harmonic transition-state theory on RPBE//rev-vdW-DF2 run on the reaction Al(CH3)2Cl* → Al(CH3)Cl* + CH3* on Al-terminated RuAl(100) precovered with 3.1 (Cp) per nm², 1.61 nm² cell (remark: the saddle has no imaginary mode on a rigid slab; may be too fast, as any rise to the separated fragments isn't counted) finished: log10 of the forward rate constant in s⁻¹ at 200 °C = -6.1, log10 of the forward rate constant in s⁻¹ at 300 °C = -3.0, log10 of the forward rate constant in s⁻¹ at 400 °C = -0.9
harmonic transition-state theory on RPBE//rev-vdW-DF2 run on the reaction CH3OH* → CH3* + OH* on Rh(211) precovered with 2.8 CH2CHCH2 per nm², 1.07 nm² cell (remark: the reactant is unbound in this method, so this means little) finished: log10 of the forward rate constant in s⁻¹ at 200 °C = -6.6, log10 of the forward rate constant in s⁻¹ at 300 °C = -3.2, log10 of the forward rate constant in s⁻¹ at 400 °C = -0.7
harmonic transition-state theory on RPBE//rev-vdW-DF2 run on the reaction CH3OH* + F* → CH3O* + HF* on Ru(0001) precovered with 11.8 F per nm², 1.02 nm² cell (remark: only an estimate, as no saddle converged) finished: log₁₀(k_1/s⁻¹), forward step, per site with θ = 1 for each adsorbed reactant, T = 200 °C = -0.4, log₁₀(k_1/s⁻¹), forward step, per site with θ = 1 for each adsorbed reactant, T = 300 °C = 1.9, log₁₀(k_1/s⁻¹), forward step, per site with θ = 1 for each adsorbed reactant, T = 400 °C = 3.6
harmonic transition-state theory on r²SCAN+rVV10//rev-vdW-DF2 run on the reaction AlCl3* → AlCl2* + Cl* on Al/Ir-terminated IrAl(110) precovered with 15.6 Ir per nm², 1.02 nm² cell (remark: the same calculation in rev-vdW-DF2 missed its lab check on clean surfaces' barriers; an adsorbed state may be short-lived; may be too fast, as any rise to the separated fragments isn't counted) finished: log10 of the forward rate constant in s⁻¹ at 200 °C = 9.8, log10 of the forward rate constant in s⁻¹ at 300 °C = 10.3, log10 of the forward rate constant in s⁻¹ at 400 °C = 10.6
harmonic transition-state theory on rev-vdW-DF2 run on dissociation of adsorbed Ta(CH3)3(NH)Cl2 to adsorbed Ta(CH3)3Cl2 and NH on N-terminated ε-TaN(10-11) (remark: this method missed its lab check on barriers; no saddle, and the path may rise further) finished: log10 of the forward rate constant in s⁻¹ at 200 °C = -7.0, log10 of the forward rate constant in s⁻¹ at 300 °C = -3.5, log10 of the forward rate constant in s⁻¹ at 400 °C = -1.0, log₁₀(k_−1/s⁻¹), reverse step, per site with θ = 1 for each reacting adsorbate, T = 300 °C = -14.2
harmonic transition-state theory on r²SCAN+rVV10//rev-vdW-DF2 run on SiCl4* → SiCl3* + Cl* on I-precovered, Si-terminated tetragonal MoSi2(112) (5.6 I/nm²), supercell area of 1.24 nm² (remark: the same calculation in rev-vdW-DF2 missed its lab check on clean surfaces' barriers; the surface itself rearranges; the barrier may be too high, as the path starts above the reactants' lowest state; the layer rearranges into a higher form than its reference, and a lower one may exist; the search may have missed a lower arrangement of the layer; may be too fast, as any rise to the separated fragments isn't counted) finished: log10 of the forward rate constant in s⁻¹ at 200 °C = -13.9, log10 of the forward rate constant in s⁻¹ at 300 °C = -9.4, log10 of the forward rate constant in s⁻¹ at 400 °C = -6.2
harmonic transition-state theory on RPBE//rev-vdW-DF2 run on Al(CH3)3I* → Al(CH3)2I* + CH3* on Mo(111) (remark: only an estimate, as no saddle converged; further bonds break past the saddle) finished: log10 of the forward rate constant in s⁻¹ at 200 °C = 10.9, log10 of the forward rate constant in s⁻¹ at 300 °C = 11.1, log10 of the forward rate constant in s⁻¹ at 400 °C = 11.3, log₁₀(k_−1/s⁻¹), reverse step, per site with θ = 1 for each reacting adsorbate, T = 300 °C = -1.3
harmonic transition-state theory on RPBE//rev-vdW-DF2 run on the reaction Ir(cyclo[CCHCHCHCH])(cod)* → Ir(cod)* + cyclo[CCHCHCHCH]* on Ir(111), cod: 1,5-cyclooctadiene (remark: an adsorbate's ring lies on the surface, and has nearly left its metal; the saddle has no imaginary mode on a rigid slab) finished: log10 of the forward rate constant in s⁻¹ at 200 °C = 8.7, log10 of the forward rate constant in s⁻¹ at 300 °C = 9.6, log10 of the forward rate constant in s⁻¹ at 400 °C = 10.1
harmonic transition-state theory on optB88-vdW//rev-vdW-DF2 run on reaction Ti(CH3)(Cp)* → Ti(Cp)* + CH3* on Si/Ti-terminated Ti5Si3(0001) (remark: the same calculation in rev-vdW-DF2 missed its lab check on barriers; the program warned about an electronic state) finished: log10 of the forward rate constant in s⁻¹ at 200 °C = 6.4, log10 of the forward rate constant in s⁻¹ at 300 °C = 7.6, log10 of the forward rate constant in s⁻¹ at 400 °C = 8.5, log₁₀(k_−1/s⁻¹), reverse step, per site with θ = 1 for each reacting adsorbate, T = 300 °C = 0.5
harmonic transition-state theory on optB88-vdW//rev-vdW-DF2 run on dissociation of adsorbed Al(N(CH3)2)3Cl into adsorbed Al(N(CH3)2)3 and Cl on Al-terminated NiAl(100) (remark: the same calculation in rev-vdW-DF2 missed its lab check on barriers; DFT didn't follow the whole path) finished: log10 of the forward rate constant in s⁻¹ at 200 °C = 7.6, log10 of the forward rate constant in s⁻¹ at 300 °C = 8.6, log10 of the forward rate constant in s⁻¹ at 400 °C = 9.3, log₁₀(k_−1/s⁻¹), reverse step, per site with θ = 1 for each reacting adsorbate, T = 300 °C = 4.3
harmonic transition-state theory on optB88-vdW//rev-vdW-DF2 run on reaction Co(EtCp)2* → Co(EtCp)* + (EtCp)* on Co/Si-terminated CoSi2(110) (remark: the same calculation in rev-vdW-DF2 missed its lab check on barriers; DFT didn't follow the whole path) finished: log10 of the forward rate constant in s⁻¹ at 200 °C = -6.4, log10 of the forward rate constant in s⁻¹ at 300 °C = -3.0, log10 of the forward rate constant in s⁻¹ at 400 °C = -0.6, log₁₀(k_−1/s⁻¹), reverse step, per site with θ = 1 for each reacting adsorbate, T = 300 °C = -15.6, log10 of the reaction probability per gas-surface collision at 300 °C = -6.4
harmonic transition-state theory on RPBE//rev-vdW-DF2 run on Al(CH2CHCH2)(CH3)2* dissociation to Al(CH2CHCH2)(CH3)* + CH3* on Ni2Al3(10-11)-Al finished: log10 of the forward rate constant in s⁻¹ at 200 °C = 7.9, log10 of the forward rate constant in s⁻¹ at 300 °C = 8.7, log10 of the forward rate constant in s⁻¹ at 400 °C = 9.2, log₁₀(k_−1/s⁻¹), reverse step, per site with θ = 1 for each reacting adsorbate, T = 300 °C = 4.4, log10 of the reaction probability per gas-surface collision at 300 °C = -0.8
harmonic transition-state theory on rev-vdW-DF2 run on SiH3Cl(ad) → SiH3(ad) + Cl(ad) on Ni/Si-terminated NiSi(111) precovered with CH2CHCH2 at 1.7 × 10¹⁴ cm⁻², supercell area of 1.16 nm² (remark: this method missed its lab check on clean surfaces' barriers) finished: log10 of the forward rate constant in s⁻¹ at 200 °C = 10.2, log10 of the forward rate constant in s⁻¹ at 300 °C = 10.5, log10 of the forward rate constant in s⁻¹ at 400 °C = 10.8, log₁₀(k_−1/s⁻¹), reverse step, per site with θ = 1 for each reacting adsorbate, T = 300 °C = -1.0, log10 of the reactive sticking coefficient at 300 °C, neglecting site blocking by the layer = -1.3
harmonic transition-state theory on r²SCAN+rVV10//rev-vdW-DF2 run on conversion of the ring species cyclo[CCHCH2CH2CHCHCH2CH]* to cyclo[CCH2CH2CHCCHCH2CH]* with release of H* onto Pt(111) (remark: the same calculation in rev-vdW-DF2 missed its lab check on barriers) finished: log10 of the forward rate constant in s⁻¹ at 200 °C = 9.2, log10 of the forward rate constant in s⁻¹ at 300 °C = 9.8, log10 of the forward rate constant in s⁻¹ at 400 °C = 10.2, log₁₀(k_−1/s⁻¹), reverse step, per site with θ = 1 for each reacting adsorbate, T = 300 °C = 5.6